Simulation summary

[r2SCAN+rVV10] cubic Co₂ZnSn (No. 225): formation energy from the elements = 0.1 eV per atom
[r²SCAN] In2TeSe (R3m): formation energy from the elements = -0.6 eV per atom
[r2SCAN+D4] monoclinic Sb₃AsTe₆ (No. 8): formation energy from the elements = -0.1 eV per atom
[r²SCAN] tetragonal Ni₂Se (No. 129): formation energy from the elements = 0.0 eV per atom
[r²SCAN] rhombohedral TmBiO₃ (No. 161): formation energy from the elements = -2.6 eV per atom
[r2SCAN+rVV10] rhombohedral HoAu₃Al₇ (No. 167): formation energy from the elements = -0.5 eV per atom
[r2SCAN+rVV10] monoclinic Sr₂Zn(OH)₆ (No. 14): formation energy from the elements = -1.8 eV per atom
[r²SCAN] orthorhombic V₂Ru₃Si (No. 65): formation energy from the elements = -0.5 eV per atom
[r2SCANh] kyawthuite (BiSbO₄) (No. 15): formation energy from the elements = -1.5 eV per atom
[r²SCAN] tetragonal MgCdSi₂P₄ (No. 82): formation energy from the elements = -0.4 eV per atom
[HSE06] SrMg3GeN4 (I41/a): formation energy from the elements = -0.8 eV per atom
[r²SCAN] CoNi6Al (P4/mmm): formation energy from the elements = -0.2 eV per atom
[r²SCAN] RuAs4 (C2221): formation energy from the elements = -0.2 eV per atom
[r²SCAN] stannite-type Ag₂ZnSnS₄: formation energy from the elements = -0.5 eV per atom
[r2SCAN+rVV10] tetragonal GeTe₂ (No. 122): formation energy from the elements = 0.0 eV per atom
[r²SCAN] monoclinic AsHS₂ (No. 9): formation energy from the elements = -0.2 eV per atom
[r²SCAN] monoclinic La₂Al₂Ge₃ (No. 12): formation energy from the elements = -0.7 eV per atom
[HSE06] rhombohedral CsSn₂(AsO₄)₃ (No. 148): formation energy from the elements = -1.5 eV per atom
[r²SCAN] trigonal LaGeSbO₆ (No. 149): formation energy from the elements = -2.4 eV per atom
[r2SCANh] BaTi3Nb4O17 (Cmcm): formation energy from the elements = -3.1 eV per atom
[r²SCAN] Heusler ScPd₂Sn: formation energy from the elements = -0.9 eV per atom
[r2SCAN+rVV10] monoclinic Hg₃HfS₂Cl₆ (No. 14): formation energy from the elements = -1.3 eV per atom
[r²SCAN] hexagonal CdTi₃N₂ (No. 194): formation energy from the elements = -1.4 eV per atom
[r²SCAN] LuAlO₃ perovskite: formation energy from the elements = -3.6 eV per atom